First-principles data

* GaAs(110) (clean surface), N atom (bonded to 2 C and Si) of intact adsorbed SiMe2(NMe2)2, θ = 0.74 nm⁻²: r2SCAN ΔSCF on r2SCAN+rVV10 geometries (remark: not checked against measurements) N 1s core-electron binding energy shift (ΔCEBE) from N with 2 C and one Si as bonded neighbors in an isolated Me2Si(NMe2)2 molecule 0.18 eV, initial-state N 1s binding-energy shift vs. N bound to 2 C and Si in gas-phase bis(dimethylamino)dimethylsilane 1.49 eV, final-state screening contribution to the N 1s core-level shift vs N bound to 2 C and one Si in gaseous bis(dimethylamino)dimethylsilane -1.31 eV
* amorphous HfO$_{2}$ bearing 6.7 OH groups per square nanometer, N atom (bonded to 2 C and Hf; accepting an H bond from O) of intact adsorbed HfCp(NMe2)3, θ = 0.84 nm⁻²: r2SCAN ΔSCF on r2SCAN+rVV10 geometries (remark: not checked against measurements; one small patch, and a learned potential made the glass; at best metastable, as a reacted form is lower; a bond of the surface opens) core-level N 1s binding-energy shift relative to N bonded to 2 C and Hf in gaseous HfCp(NMe2)3, a mean over 3 such atoms -0.29 eV, ground-state (initial-state) contribution to the N 1s binding-energy shift relative to N bonded to 2 C and Hf in gaseous HfCp(NMe2)3, averaged over 3 such atoms 0.64 eV, ΔBE_FS(N 1s) vs. N bonded to 2 C and Hf in gas-phase CpHf(NMe2)3, averaged over 3 such atoms -0.93 eV
* bare Ge(100), with buckled dimers (p(2×2)), N atom (in C6H18N3Ti; bonded to 2 C and Ti; one of 2 alike) of the adsorbed product of the step Ti(NMe2)4 → Ti(NMe2)3* + NMe2*, coverage 0.78 per nm²: HSE06 ΔSCF on r2SCAN+rVV10 geometries (remark: not checked against measurements; the product may have lower forms) ΔBE(N 1s) vs. N bonded to 2 C and Ti in Ti(NMe2)4(g) 0.24 eV
* Al2O3 on GaN(0001), N atom (bonded to 3 Ga at 1.85 Å; 2.1 Å from the defect's centre; 3.5 Å into the GaN from the interface at the N face (000-1) of GaN) at a Ga vacancy (charge -2; spin moment 1 μB; 4.2 Å into the GaN from the interface at the N face (000-1) of GaN) in a stack: r2SCAN ΔSCF on HSE06 geometries (remark: atoms' shifts narrowly missed their lab check; one small model of the interface; the glass has partly ordered; the mean of any spin-split line) shift in the nitrogen 1s core-electron binding energy from its mean inside the pristine GaN -2.11 eV
* α-cristobalite SiO2(101) with 4.9 single silanols per nm², N atom (in C6H18N3Ta; bonded to 2 C and Ta; one of 3 alike) of the adsorbed product of the step O-Ta(NMe2)4* + H → O-Ta(NMe2)3* + HNMe2 (earlier: Ta(NMe2)5 binds at O-H and loses NMe2 as HNMe2), coverage 0.61 per nm²: r2SCAN ΔSCF on r2SCAN+rVV10 geometries (remark: not checked against measurements; the product may have lower forms) nitrogen 1s core-level binding-energy shift relative to N bonded to 2 C and Ta in gaseous Ta[N(CH3)2]5, mean of 5 atoms of this kind 0.84 eV, initial-state effect on the N 1s CLBE shift, referenced to N bonded to 2 C and Ta in Ta(NMe2)5 vapor, mean over 5 such atoms 1.22 eV, screening contribution to the N 1s binding-energy shift relative to N bonded to 2 C and Ta in pentakis(dimethylamido)tantalum vapour, averaged over 5 such atoms -0.38 eV
* Si$_{3}$N$_{4}$ layer on the (111) surface of silicon, N atom (bonded to 1 H at 1.02 Å and 2 Si at 1.67 to 1.83 Å; 2.8 Å from the defect's centre; 1.1 Å into the amorphous Si3N4 from the interface) at an N vacancy (charge +1; 2.2 Å into the amorphous Si3N4 from the interface) in a stack: HSE06 ΔSCF (remark: atoms' shifts narrowly missed their lab check; one small model of the interface) N 1s BE shift vs. the same atom without the defect 1.23 eV
* bare, unpassivated ($\bar{1}$11) surface of the monoclinic polymorph of ZrO$_{2}$, N atom (bonded to 2 C and Ti, and to Zr of the surface; one of 2 alike) of intact adsorbed Ti(NMe2)4, θ = 0.75 nm⁻²: r2SCAN ΔSCF on r2SCAN+rVV10 geometries (remark: not checked against measurements) ΔBE(N 1s) vs. N bonded to 2 C and Ti in Ti(NMe2)4(g) -0.20 eV, initial-state part of the N 1s shift (relative to N bonded to 2 C and Ti in gaseous Ti(NMe2)4) 0.84 eV, final-state (screening) part of the N 1s shift (relative to N bonded to 2 C and Ti in gaseous Ti(NMe2)4) -1.04 eV
* beta-Ga$_{2}$O$_{3}$, titanium at the gallium position neighboring nitrogen at the oxygen position, charge 0, on the O site with 3 Ga at 1.84 to 1.94 Å and the Ga site with 6 O at 1.94 to 2.07 Å, atom: N with 1 Ti at 1.80 Å and 2 Ga at 1.85 Å, part of the defect: r2SCAN ΔSCF (remark: such values missed their lab check) N 1s core-level binding energy shift relative to substitutional N on the O site in charge state -1 0.50 eV, N 1s initial-state CLS vs. N_O (q = -1) 0.58 eV, N 1s XPS shift due to final-state effects (referenced to nitrogen substituting for oxygen in the -1 charge state) -0.08 eV